First-principles data

We ran r2SCAN ΔSCF on r2SCAN+rVV10 geometries on an O atom (in a molecule with no bond to the surface; bonded to C) of intact adsorbed CF3COOH on amorphous SiO2 with 4.1 Si-CH3 per nm² (coverage 0.69 per nm²) (remark: its lab check passed, but had no case like this; one small patch, and a learned potential made the glass) and found that its O 1s BE (vs. E_vac of the adsorbate-free surface, one-point calibration to experiment) is 537.76 eV, its O 1s core-level shift with respect to the substrate line is 0.42 eV, its initial-state term of ΔE_B(O 1s) relative to the substrate line is 0.15 eV and its O 1s final-state shift vs. the substrate line is 0.27 eV.